With HISS, we obtain for a (001)-oriented intermetallic Ag2Zn8Ga surface (C2/m) (19.0 Å film) an E_vac − EF of 4.12 eV. Calculations on Al3B3N3Sb2P (P31m) with MACE-MPA-0 (machine-learned potential) yield a transverse sound velocity vt of the polycrystalline aggregate of 3.216 km/s and a θD^el of 445.2 K. Calculations on intermetallic Zr6RuBi2 (P31m) with WC yield a D(E) averaged from about 0.4 eV below to about 0.4 eV above EF of 0.944 states/eV per atom. Calculations on tantalum ruthenium boride (TaRuB) (Pmma) with r2SCAN yield an a-axis lattice constant of 10.79 Å, a lattice parameter b of 3.198 Å and a cell parameter along the c axis of 6.309 Å.